Relaxed structures from a DFT study of these cases:
- a Si vacancy with added 2 H near the interface of HfO2/SiO2 on Si(001)
- a Si vacancy near the interface of HfO2/SiO2 on Si(001)

They can include metastable forms and reference structures, such as a clean host or a free molecule. Learned potentials proposed many of the starting structures, and made any amorphous part.

A periodic cell (H6Hf33O130Si121), relaxed in r2SCAN:
290
Lattice="10.8885 0 0 0 10.8885 0 1.0762 -0.3654 37.9438" pbc="T T T"
O 2.846 2.686 0.137
O 8.31 8.072 0.193
Si 4.027 3.809 0.286
Si 9.455 9.226 0.261
Si 1.58 1.692 0.405
Si 1.994 7.001 0.364
Si 4.093 9.342 0.409
Si 7.192 6.93 0.488
Si 7.504 1.754 0.554
Si 9.171 3.534 0.595
Si 0.232 8.095 1.535
Si 2.81 0.003 1.599
Si 5.665 2.721 1.646
Si 3.015 5.416 1.714
Si 5.62 8.149 1.736
Si 8.47 10.863 1.707
Si 0.088 2.718 1.845
Si 8.293 5.336 1.788
Si 4.26 1.314 2.967
Si 9.773 6.74 2.991
Si 1.519 9.48 2.989
Si 7.023 9.522 3.041
Si 6.912 4.05 3.149
Si 1.547 4.108 3.064
Si 4.33 6.756 3.123
Si 9.769 1.249 3.186
Si 2.924 2.686 4.359
Si 8.329 2.653 4.435
Si 0.197 5.433 4.441
Si 2.896 8.136 4.384
Si 8.388 8.109 4.361
Si 5.606 10.842 4.387
Si 5.629 5.412 4.525
Si 0.243 10.785 4.48
Si 1.61 1.315 5.763
Si 6.948 1.31 5.769
Si 4.232 4.032 5.797
Si 9.709 4.036 5.777
Si 1.553 6.792 5.782
Si 7.044 6.773 5.8
Si 9.719 9.445 5.779
Si 4.273 9.456 5.786
Si 8.323 -0.068 7.083
Si 0.22 2.669 7.098
Si 5.613 2.683 7.135
Si 2.893 5.416 7.143
Si 2.943 -0.036 7.153
Si 8.365 5.395 7.176
Si 5.637 8.07 7.172
Si 11.075 8.108 7.155
Si 9.715 1.294 8.399
Si 4.287 1.342 8.522
Si 6.964 4.024 8.518
Si 1.528 4.073 8.486
Si 9.723 6.765 8.537
Si 1.567 9.466 8.484
Si 6.999 9.471 8.482
Si 4.281 6.665 8.58
Si 5.679 -0.032 9.829
Si 2.892 2.723 9.841
Si 8.401 2.665 9.771
Si 10.999 10.786 9.771
Si 11.081 5.411 9.893
Si 2.948 8.129 9.864
Si 8.32 8.108 9.88
Si 5.587 5.223 10.034
Si 1.438 1.338 10.999
Si 7.137 1.256 11.144
Si 9.642 4.067 11.191
Si 1.588 6.778 11.228
Si 6.927 6.757 11.238
Si 4.32 9.534 11.192
Si 9.696 9.466 11.247
Si 4.172 3.822 11.513
H 6.345 2.218 11.935
Si 2.874 0.116 12.315
Si 11.034 2.668 12.418
Si 8.313 5.461 12.595
Si 11.1 8.135 12.591
Si 5.677 8.206 12.625
Si 8.386 -0.044 12.666
Si 2.951 5.508 12.676
Si 4.152 1.663 13.52
H 6.12 3.326 13.598
Si 1.416 4.118 13.726
Si 1.612 9.647 13.706
Si 9.764 1.378 13.937
Si 9.658 6.854 13.962
Si 4.25 7.003 14.07
Si 6.983 9.588 14.107
Si 7.075 4.278 14.226
Si 5.069 10.74 14.931
Si 2.58 2.603 14.997
Si 10.887 5.255 15.12
Si 3.302 8.96 15.149
Si 0.551 0.233 15.152
Si 8.754 3.013 15.273
Si 5.841 5.919 15.402
Si 8.206 7.98 15.49
O 1.637 1.386 15.556
O 9.893 4.097 15.785
O 6.975 6.989 15.884
H 0.86 5.897 16.138
H 5.31 0.393 16.303
O 3.07 3.351 16.364
O 8.226 2.18 16.577
O 2.575 8.838 16.65
O 11.212 10.32 16.571
O 5.072 5.519 16.778
O 8.963 8.191 16.942
Si 1.323 9.439 17.52
O 6.49 3.622 17.829
Si 2.595 3.404 17.915
Si 7.858 2.773 18.039
O 10.046 5.965 17.973
O 1.074 4.014 18.052
Si 5.309 4.689 18.132
Si 9.837 7.564 18.171
O 11.297 8.265 18.164
O 2.673 1.919 18.525
O 9.217 3.536 18.534
O 3.829 4.213 18.624
Si 10.514 4.545 18.634
O 1.954 10.299 18.735
O 7.4 1.605 19.032
O 5.947 5.584 19.319
Si 2.079 0.817 19.529
O 9.063 7.804 19.609
O 0.588 1.356 19.905
O 6.677 10.127 19.992
O 10.75 4.801 20.206
Si 7.54 0.601 20.276
O 9.145 0.324 20.41
Si 6.395 5.218 20.83
O 2.958 0.653 20.872
Si 10.4 1.091 21.055
O 7.844 4.572 21.102
Si 9.221 8.037 21.211
Hf 6.009 8.848 21.318
O 5.296 4.183 21.462
O 6.389 6.7 21.515
O 10.383 9.004 21.586
O 7.112 1.237 21.687
O 3.27 5.798 21.666
Hf 9.745 4.517 21.818
O 10.037 2.469 21.907
O 4.157 8.274 21.883
O 7.874 8.61 22.036
O 9.34 6.627 22.066
O 2.856 3.187 22.184
Si 3.897 4.406 22.206
O 1.56 7.735 22.154
O 11.044 0.326 22.335
Si 3.025 7.226 22.371
O 5.402 10.318 22.587
Hf 3.163 1.078 22.792
O 11.308 4.856 23.148
Hf 0.704 9.276 23.126
Hf 7.599 6.675 23.325
O 2.594 10 23.285
Hf 6.588 0.882 23.563
O 4.913 1.997 23.6
O 1.599 1.846 23.739
O 6.484 5.051 23.821
O 3.847 4.646 23.86
O 8.874 4.905 23.945
Hf 10.442 1.577 23.959
O 8.418 2.019 24.024
O 3.357 7.25 24.047
O 5.895 7.655 24.038
Hf 4.446 9.231 24.13
Hf 1.856 3.862 24.18
Hf 10.44 6.068 24.736
O 11.473 7.864 24.66
O 10.643 10.636 24.732
O 8.74 7.486 24.788
O 6.23 10.174 24.904
Hf 7.517 3.646 25.013
Hf 5.055 5.964 24.986
O 3.729 0.366 25.066
O 11.007 3.109 25.261
O 1.389 5.514 25.472
O 6.591 1.702 25.564
Hf 4.553 2.231 25.737
O 2.726 3.04 25.903
O 5.6 4.046 25.927
Hf 2.166 7.348 26.011
O 3.726 8.802 26.035
O 6.709 6.3 26.328
O 3.77 6.054 26.508
O 8.613 9.794 26.528
O 9.795 6.019 26.609
Hf 6.827 -0.225 26.77
O 1.464 0.801 26.848
Hf 8.306 7.61 26.786
Hf 10.531 10.448 26.787
O 8.005 3.782 26.909
O 1.287 9.144 26.871
Hf 3.029 10.5 26.911
O 9.932 1.479 27.034
Hf 0.942 2.739 27.156
O 4.701 0.908 27.361
O 6.506 8.834 27.563
Hf 6.514 4.934 27.89
O 9.976 7.962 28.028
O 1.952 6.926 28.072
O 7.276 1.15 28.202
O 10.395 3.935 28.205
O 2.245 3.809 28.319
Hf 8.882 2.517 28.381
O 4.91 3.675 28.439
Hf 3.379 5.49 28.488
O 8.026 6.189 28.55
Hf 9.957 5.873 28.753
O 5.226 6.4 28.848
O 2.774 9.74 28.872
O 10.625 10.353 28.87
Hf 0.836 8.53 28.979
Hf 5.603 1.896 29.206
O 0.926 1.884 29.345
O 7.299 3.486 29.406
Hf 5.766 8.338 29.39
O 5.416 10.496 29.661
O 3.732 1.521 29.897
O 11.074 6.949 30.115
Hf 2.359 2.983 30.198
O 9.282 1.898 30.274
O 2.914 5.124 30.377
O 7.377 8.199 30.372
Hf 3.615 10.377 30.524
Hf 10.901 0.504 30.583
O 9.534 4.678 30.743
O 4.407 8.482 30.892
O 0.913 9.374 30.887
O 5.849 2.515 31.24
Hf 7.928 3.255 31.396
O 1.943 0.867 31.6
O 1.054 3.702 31.648
Si 7.706 8.407 31.939
Si 10.574 4.513 31.959
O 3.499 3.388 32.07
O 7.068 4.935 32.075
Hf 11.159 7.877 32.14
O 9.168 7.849 32.203
O 9.878 0.097 32.269
O 2.39 7.222 32.257
O 7.456 9.958 32.298
Si 4.827 2.605 32.513
Hf 2.511 5.193 32.453
O 7.805 1.712 32.624
O 11.231 5.824 32.624
O 3.203 9.842 32.699
O 6.498 7.596 32.764
Si 8.404 0.249 32.911
O 4.254 1.119 32.878
O 4.718 5.95 32.939
Si 2.739 0.48 32.989
Hf 4.049 7.958 32.961
O 9.758 3.594 33.061
Si 6.367 5.942 33.092
O 5.431 3.313 33.853
O 11.185 8.716 33.937
O 1.912 0.774 34.307
O 2.433 5.189 34.413
O 8.257 0.057 34.533
O 7.172 5.829 34.507
Si 9.973 3.43 34.723
O 3.406 7.607 34.818
O 11.498 2.877 35.067
O 9.245 7.452 35.244
O 3.476 2.524 35.33
O 8.779 2.499 35.25
O 9.626 4.902 35.28
Si 1.943 1.946 35.439
Si 5.103 2.781 35.376
Si 2.433 6.438 35.436
Si 10.743 8.122 35.363
Si 7.803 1.228 35.548
O 6.19 1.553 35.512
Si 8.471 6.046 35.471
O 11.813 6.964 35.724
O 5.428 3.775 36.63
O 10.793 9.196 36.613
O 1.845 1.246 36.898
O 2.853 5.854 36.897
O 8.149 0.754 37.045
O 7.847 5.966 36.969
H 5.822 9.547 37.143
H 10.733 3.594 37.21
O 4.089 7.84 37.878

A periodic cell (H6Hf33O130Si121), relaxed in r2SCAN:
290
Lattice="10.8885 0 0 0 10.8885 0 1.0762 -0.3654 37.9438" pbc="T T T"
O 2.857 2.791 0.136
O 8.321 8.173 0.183
Si 9.472 9.322 0.243
Si 4.043 3.91 0.27
Si 1.601 1.787 0.415
Si 2.015 7.104 0.367
Si 4.111 9.447 0.415
Si 7.21 7.025 0.483
Si 7.523 1.857 0.564
Si 9.196 3.639 0.599
Si 0.253 8.21 1.534
Si 2.839 0.114 1.616
Si 5.685 2.849 1.647
Si 8.502 0.078 1.708
Si 3.046 5.523 1.713
Si 5.646 8.255 1.736
Si 8.322 5.449 1.79
Si 0.114 2.826 1.851
Si 4.284 1.446 2.975
Si 9.793 6.863 2.995
Si 1.535 9.597 2.999
Si 7.046 9.637 3.043
Si 1.575 4.222 3.066
Si 4.352 6.87 3.128
Si 9.794 1.361 3.194
Si 6.932 4.182 3.156
Si 5.644 0.097 4.384
Si 2.944 2.808 4.38
Si 8.346 2.773 4.431
Si 0.225 5.557 4.434
Si 8.416 8.238 4.376
Si 2.923 8.26 4.387
Si 0.269 0.019 4.503
Si 5.664 5.555 4.548
Si 1.622 1.444 5.803
Si 6.994 1.431 5.792
Si 4.277 4.149 5.801
Si 9.723 4.165 5.757
Si 1.578 6.915 5.779
Si 7.065 6.94 5.838
Si 4.293 9.622 5.768
Si 9.743 9.57 5.809
Si 8.372 0.072 7.142
Si 11.081 2.8 7.112
Si 2.936 5.547 7.12
Si 2.972 0.089 7.185
Si 5.651 2.793 7.154
Si 8.4 5.522 7.169
Si 0.218 8.229 7.171
Si 5.679 8.329 7.184
Si 1.542 4.194 8.432
Si 9.736 1.423 8.502
Si 7.021 4.14 8.511
Si 4.315 6.9 8.479
Si 9.74 6.891 8.543
Si 1.583 9.593 8.518
Si 4.338 1.45 8.565
Si 7.027 9.715 8.608
Si 2.88 2.835 9.771
Si 5.658 5.526 9.835
Si 11.067 0.031 9.867
Si 8.386 2.789 9.892
Si 11.144 5.537 9.854
Si 2.993 8.264 9.869
Si 8.357 8.254 9.9
Si 5.747 0.266 10.071
Si 1.598 1.41 11.114
Si 4.191 4.224 11.121
Si 9.784 4.151 11.157
Si 7.01 6.848 11.232
Si 1.598 6.91 11.216
Si 4.411 9.599 11.231
Si 9.684 9.603 11.3
Si 7.144 1.675 11.588
H 4.96 3.261 11.945
Si 3.002 0.086 12.456
Si 11.065 2.661 12.451
Si 8.404 5.465 12.517
Si 2.922 5.537 12.597
Si 11.11 8.226 12.593
Si 5.676 8.17 12.663
Si 8.32 -0.009 12.808
H 5.392 1.922 13.581
Si 7.133 3.844 13.659
Si 1.563 4.008 13.727
Si 1.727 9.567 13.783
Si 9.788 6.794 13.907
Si 9.853 1.285 13.985
Si 4.262 1.135 14.141
Si 4.28 6.814 14.054
Si 6.982 9.414 14.23
Si 2.633 2.478 15.116
Si 8.76 2.973 15.136
Si 10.974 5.165 15.081
Si 5.914 5.486 15.145
Si 0.605 0.14 15.197
Si 3.276 8.623 15.281
Si 8.233 7.7 15.429
Si 5.071 10.222 15.41
O 7.159 6.468 15.562
O 1.557 1.378 15.681
O 9.85 4.094 15.675
H 0.846 5.804 16.179
O 3.034 3.342 16.426
O 8.054 2.308 16.453
O 5.296 5.087 16.607
O 11.187 10.188 16.574
O 2.422 8.512 16.713
H 5.347 10.597 16.826
O 8.812 7.958 16.957
Si 1.248 9.287 17.552
Si 7.87 2.638 18.022
Si 2.585 3.368 17.976
O 10.004 5.852 18.009
O 1.062 3.949 18.099
Si 5.343 4.554 18.127
O 6.441 3.376 18.186
Si 9.727 7.436 18.206
O 11.147 8.212 18.242
O 9.24 3.39 18.503
O 2.682 1.876 18.574
O 3.821 4.222 18.624
Si 10.49 4.442 18.662
O 1.964 10.213 18.674
O 7.61 1.294 18.854
O 5.945 5.584 19.238
Si 2.059 0.72 19.504
O 8.963 7.692 19.643
O 11.436 1.223 19.861
O 6.678 9.996 19.968
Si 7.557 0.464 20.227
O 10.714 4.703 20.231
O 9.135 0.167 20.522
Si 6.384 5.17 20.756
O 2.919 0.542 20.856
O 7.825 4.506 21.043
Si 10.403 0.985 21.058
Si 9.186 7.956 21.233
Hf 5.995 8.751 21.307
O 5.275 4.144 21.392
O 6.381 6.628 21.488
O 7.044 1.193 21.572
O 10.359 8.914 21.597
O 3.24 5.731 21.657
Hf 9.696 4.424 21.829
O 10.039 2.376 21.888
O 4.139 8.201 21.874
O 2.848 3.116 22.141
O 9.315 6.543 22.082
O 7.85 8.535 22.068
Si 3.887 4.337 22.169
O 1.543 7.667 22.151
O 11.094 0.256 22.332
Si 3.007 7.156 22.367
O 5.395 10.246 22.555
Hf 3.132 1.01 22.765
O 11.28 4.784 23.14
Hf 0.694 9.207 23.122
Hf 7.573 6.607 23.327
O 2.589 9.927 23.282
Hf 6.574 0.835 23.481
O 4.893 1.928 23.547
O 1.594 1.803 23.734
O 3.843 4.566 23.832
O 6.46 4.978 23.813
Hf 10.439 1.522 23.95
O 8.851 4.837 23.947
O 8.405 1.96 23.973
O 3.342 7.178 24.041
O 5.872 7.59 24.024
Hf 4.439 9.175 24.114
Hf 1.843 3.814 24.164
Hf 10.423 6.012 24.723
O 11.455 7.809 24.661
O 10.632 10.587 24.728
O 8.722 7.429 24.777
O 6.218 10.14 24.865
O 3.709 0.321 25.046
Hf 7.494 3.58 25.005
Hf 5.03 5.899 24.975
O 10.994 3.052 25.253
O 6.573 1.658 25.509
O 1.374 5.462 25.456
Hf 4.532 2.182 25.689
O 2.712 3 25.895
O 5.579 3.992 25.93
Hf 2.152 7.301 26.005
O 3.71 8.758 26.017
O 6.689 6.265 26.314
O 3.754 6.006 26.503
O 8.6 9.758 26.505
O 9.786 5.985 26.6
Hf 6.822 -0.246 26.727
O 1.451 0.766 26.847
Hf 8.295 7.576 26.77
Hf 10.518 10.409 26.785
O 7.988 3.748 26.896
O 1.28 9.112 26.86
Hf 3.018 10.464 26.891
O 9.918 1.441 27.029
Hf 0.937 2.707 27.154
O 4.681 0.897 27.336
O 6.484 8.826 27.544
Hf 6.505 4.914 27.886
O 9.974 7.942 28.003
O 1.939 6.895 28.063
O 7.253 1.133 28.169
O 10.383 3.907 28.194
O 2.235 3.789 28.317
Hf 8.87 2.488 28.368
O 4.898 3.684 28.469
Hf 3.382 5.466 28.494
O 8.022 6.17 28.539
Hf 9.955 5.852 28.74
O 5.223 6.4 28.841
O 2.774 9.714 28.855
O 10.615 10.328 28.87
Hf 0.835 8.509 28.968
Hf 5.588 1.877 29.195
O 0.919 1.866 29.347
O 7.296 3.468 29.395
Hf 5.76 8.343 29.379
O 5.398 10.499 29.657
O 3.718 1.512 29.891
O 11.062 6.942 30.105
Hf 2.348 2.975 30.201
O 9.269 1.876 30.264
O 2.891 5.12 30.379
O 7.378 8.231 30.36
Hf 3.59 10.369 30.514
Hf 10.893 0.491 30.58
O 9.538 4.666 30.734
O 4.401 8.483 30.884
O 0.931 9.367 30.876
O 5.848 2.503 31.232
Hf 7.923 3.25 31.386
O 1.938 0.867 31.605
O 1.052 3.693 31.659
Si 7.711 8.418 31.93
Si 10.575 4.513 31.956
O 3.503 3.392 32.066
O 7.071 4.934 32.073
Hf 11.165 7.877 32.131
O 9.172 7.854 32.188
O 9.881 0.101 32.278
O 2.396 7.22 32.253
O 7.463 9.962 32.324
Si 4.831 2.607 32.508
Hf 2.514 5.194 32.462
O 7.81 1.72 32.627
O 11.235 5.826 32.615
O 6.501 7.598 32.743
O 3.205 9.849 32.696
Si 8.409 0.26 32.928
O 4.255 1.128 32.887
O 4.724 5.955 32.944
Hf 4.057 7.965 32.949
Si 2.741 0.487 32.994
O 9.756 3.611 33.066
Si 6.375 5.948 33.087
O 5.441 3.327 33.839
O 11.195 8.737 33.917
O 1.924 0.797 34.318
O 2.433 5.227 34.426
O 7.187 5.855 34.502
O 8.262 0.092 34.555
Si 9.979 3.465 34.726
O 3.414 7.645 34.809
O 11.504 2.906 35.067
O 9.256 7.495 35.234
O 8.781 2.541 35.257
O 3.484 2.564 35.325
O 9.637 4.941 35.279
Si 1.953 1.98 35.44
Si 5.111 2.822 35.371
Si 2.44 6.486 35.44
Si 10.753 8.168 35.353
O 6.195 1.595 35.528
Si 8.484 6.088 35.468
Si 7.809 1.272 35.563
O 11.821 7.014 35.731
O 5.438 3.842 36.605
O 10.806 9.263 36.587
O 1.863 1.304 36.912
O 2.874 5.937 36.91
O 7.866 6.036 36.971
O 8.157 0.827 37.069
H 5.835 9.657 37.149
H 10.759 3.696 37.214
O 4.105 7.947 37.877

A periodic cell (H6Hf33O130Si121), relaxed in r2SCAN:
290
Lattice="10.8885 0 0 0 10.8885 0 1.0762 -0.3654 37.9438" pbc="T T T"
O 2.866 2.733 0.123
O 8.331 8.107 0.18
Si 9.472 9.267 0.245
Si 4.045 3.859 0.267
Si 1.605 1.735 0.402
Si 2.017 7.049 0.356
Si 4.119 9.386 0.395
Si 7.526 1.795 0.545
Si 7.212 6.968 0.481
Si 9.197 3.576 0.584
Si 0.256 8.148 1.519
Si 2.844 0.052 1.591
Si 5.689 2.781 1.623
Si 8.499 0.019 1.694
Si 3.041 5.465 1.701
Si 5.646 8.196 1.725
Si 0.115 2.765 1.838
Si 8.32 5.38 1.778
Si 4.293 1.383 2.952
Si 9.8 6.792 2.972
Si 1.546 9.53 2.974
Si 7.051 9.572 3.027
Si 6.937 4.092 3.136
Si 1.575 4.16 3.052
Si 4.355 6.804 3.109
Si 9.8 1.29 3.175
Si 8.422 8.161 4.346
Si 5.652 0.033 4.36
Si 2.948 2.742 4.352
Si 8.36 2.697 4.419
Si 0.226 5.492 4.421
Si 2.925 8.191 4.366
Si 5.654 5.457 4.507
Si 0.277 10.832 4.471
Si 9.74 4.088 5.747
Si 4.301 9.555 5.731
Si 1.631 1.372 5.759
Si 7.008 1.351 5.776
Si 4.258 4.085 5.792
Si 1.578 6.85 5.764
Si 7.072 6.82 5.769
Si 9.758 9.488 5.774
Si 2.971 0.023 7.141
Si 8.399 -0.023 7.109
Si 0.23 2.726 7.088
Si 5.652 2.726 7.115
Si 8.402 5.442 7.143
Si 2.911 5.482 7.126
Si 5.678 8.188 7.078
Si 0.221 8.157 7.158
Si 9.778 1.347 8.455
Si 4.338 1.382 8.509
Si 1.539 4.118 8.466
Si 7.007 4.073 8.48
Si 9.752 6.795 8.524
Si 4.298 6.856 8.452
Si 1.592 9.536 8.487
Si 7.058 9.488 8.465
Si 5.723 -0.036 9.796
Si 8.391 2.681 9.799
Si 2.94 2.795 9.792
Si 5.651 5.494 9.792
Si 11.12 -0.015 9.856
Si 11.076 5.431 9.894
Si 8.387 8.139 9.895
Si 2.963 8.209 9.866
Si 1.647 1.388 11.121
Si 4.201 4.264 11.147
Si 7.143 1.216 11.166
Si 9.653 4.05 11.21
Si 1.558 6.85 11.196
Si 6.989 6.761 11.239
Si 4.388 9.57 11.212
Si 9.745 9.519 11.259
H 6.242 2.075 11.954
H 5.053 3.441 12.03
Si 11.08 2.65 12.43
Si 3.2 0.257 12.49
Si 8.164 5.254 12.627
Si 2.913 5.584 12.609
Si 5.696 8.17 12.621
Si 11.123 8.177 12.59
Si 8.383 -0.089 12.706
Si 1.531 4.045 13.713
Si 1.766 9.677 13.706
Si 9.811 1.323 13.931
Si 9.67 6.73 13.876
Si 4.632 1.593 14.132
Si 4.262 6.945 14.053
Si 6.707 3.785 14.192
Si 7.012 9.447 14.154
Si 0.64 0.223 15.134
Si 2.723 2.596 15.08
Si 10.873 5.135 15.057
Si 8.657 2.881 15.229
Si 3.321 8.842 15.232
Si 5.78 5.689 15.341
Si 5.178 10.467 15.302
Si 8.216 7.762 15.431
O 1.724 1.382 15.54
O 9.739 4.064 15.644
O 7.082 6.615 15.692
H 0.741 5.771 16.157
O 3.015 3.432 16.441
O 11.25 10.31 16.543
O 8.228 2.098 16.603
O 2.516 8.698 16.689
H 5.542 10.712 16.729
O 5.047 5.484 16.787
O 8.866 8.048 16.925
Si 1.29 9.392 17.526
O 6.477 3.587 17.807
Si 7.843 2.735 18.041
Si 2.576 3.403 17.994
O 10.028 5.923 18.005
O 1.052 3.987 18.13
Si 5.302 4.656 18.143
Si 9.769 7.513 18.175
O 11.199 8.273 18.165
O 2.664 1.894 18.544
O 9.2 3.501 18.54
O 3.834 4.189 18.692
Si 10.485 4.515 18.682
O 1.944 10.262 18.725
O 7.365 1.594 19.056
O 5.965 5.551 19.317
Si 2.064 0.775 19.533
O 9.002 7.767 19.614
O 0.571 1.313 19.908
O 6.654 10.104 20
O 10.713 4.781 20.248
Si 7.52 0.576 20.285
O 9.124 0.299 20.406
Si 6.381 5.195 20.839
O 2.937 0.611 20.879
Si 10.381 1.059 21.058
O 7.821 4.539 21.125
Si 9.192 8.009 21.213
Hf 5.989 8.826 21.328
O 5.276 4.164 21.465
O 6.371 6.679 21.519
O 10.363 8.971 21.574
O 7.102 1.207 21.701
O 3.248 5.775 21.671
O 10.021 2.437 21.911
Hf 9.71 4.483 21.855
O 4.136 8.251 21.884
O 7.853 8.591 22.048
O 9.312 6.603 22.076
O 2.839 3.161 22.185
Si 3.877 4.383 22.209
O 1.54 7.71 22.156
O 11.017 0.294 22.34
Si 3.005 7.203 22.375
O 5.376 10.301 22.594
Hf 3.146 1.051 22.797
Hf 0.68 9.249 23.124
O 11.288 4.836 23.162
Hf 7.579 6.661 23.336
O 2.57 9.974 23.291
Hf 6.57 0.86 23.572
O 4.897 1.978 23.602
O 1.58 1.823 23.739
O 6.465 5.033 23.826
O 3.828 4.622 23.864
Hf 10.425 1.552 23.965
O 8.402 2.004 24.03
O 8.855 4.889 23.961
O 5.873 7.639 24.041
O 3.338 7.228 24.051
Hf 4.424 9.212 24.136
Hf 1.836 3.839 24.185
Hf 10.424 6.051 24.746
O 11.456 7.844 24.664
O 10.623 10.612 24.738
O 8.723 7.473 24.795
O 6.21 10.155 24.912
Hf 7.496 3.628 25.02
Hf 5.035 5.945 24.989
O 3.709 0.349 25.064
O 10.992 3.085 25.266
O 1.372 5.494 25.482
O 6.574 1.685 25.569
Hf 4.535 2.216 25.736
O 2.708 3.021 25.908
O 5.58 4.028 25.932
Hf 2.149 7.331 26.015
O 3.708 8.786 26.039
O 6.692 6.286 26.329
O 3.754 6.039 26.512
O 8.591 9.784 26.534
O 9.779 6.008 26.617
Hf 6.805 -0.236 26.777
Hf 8.288 7.601 26.791
Hf 10.511 10.432 26.794
O 1.445 0.786 26.851
O 7.989 3.771 26.912
O 1.27 9.131 26.873
Hf 3.009 10.486 26.91
O 9.915 1.465 27.039
Hf 0.928 2.725 27.164
O 4.682 0.896 27.361
O 6.487 8.819 27.565
Hf 6.5 4.926 27.896
O 9.963 7.956 28.027
O 1.938 6.916 28.076
O 7.26 1.141 28.205
O 10.381 3.925 28.208
O 2.231 3.801 28.323
Hf 8.867 2.507 28.383
O 4.896 3.671 28.449
Hf 3.367 5.482 28.494
O 8.011 6.184 28.554
Hf 9.943 5.865 28.757
O 5.214 6.393 28.853
O 2.76 9.732 28.871
O 10.61 10.345 28.877
Hf 0.824 8.523 28.98
Hf 5.589 1.89 29.209
O 0.917 1.876 29.348
O 7.289 3.482 29.407
Hf 5.756 8.332 29.394
O 5.401 10.489 29.66
O 3.72 1.515 29.901
O 11.061 6.945 30.116
Hf 2.349 2.978 30.203
O 9.272 1.894 30.276
O 2.901 5.119 30.383
O 7.372 8.205 30.372
Hf 3.598 10.37 30.523
Hf 10.891 0.5 30.587
O 9.527 4.677 30.741
O 4.393 8.476 30.89
O 0.911 9.37 30.887
O 5.842 2.511 31.238
Hf 7.919 3.254 31.397
O 1.934 0.866 31.605
O 1.045 3.697 31.652
Si 7.701 8.41 31.94
Si 10.567 4.512 31.958
O 3.492 3.386 32.073
O 7.062 4.937 32.073
Hf 11.156 7.874 32.138
O 9.163 7.85 32.203
O 9.87 0.099 32.275
O 2.385 7.218 32.257
O 7.451 9.959 32.306
Si 4.821 2.603 32.512
Hf 2.505 5.191 32.459
O 7.797 1.714 32.626
O 11.226 5.822 32.624
O 3.198 9.842 32.698
O 6.491 7.598 32.76
Si 8.397 0.253 32.917
O 4.25 1.119 32.881
O 4.714 5.95 32.944
Si 2.735 0.48 32.992
Hf 4.046 7.958 32.958
O 9.749 3.598 33.06
Si 6.364 5.944 33.092
O 5.436 3.317 33.843
O 11.19 8.725 33.927
O 1.915 0.781 34.313
O 2.427 5.202 34.42
O 8.25 0.067 34.539
O 7.176 5.838 34.504
Si 9.973 3.442 34.722
O 3.403 7.623 34.814
O 11.499 2.887 35.061
O 9.248 7.469 35.234
O 3.479 2.544 35.321
O 8.778 2.513 35.25
O 9.629 4.916 35.276
Si 1.947 1.962 35.437
Si 5.106 2.8 35.37
Si 2.431 6.457 35.437
Si 10.745 8.141 35.356
O 6.19 1.572 35.521
Si 8.476 6.062 35.466
Si 7.803 1.243 35.552
O 11.812 6.982 35.727
O 5.436 3.814 36.606
O 10.8 9.228 36.593
O 1.859 1.273 36.901
O 2.865 5.888 36.898
O 8.158 0.776 37.048
O 7.858 5.994 36.967
H 5.846 9.589 37.127
H 10.762 3.638 37.201
O 4.113 7.884 37.863
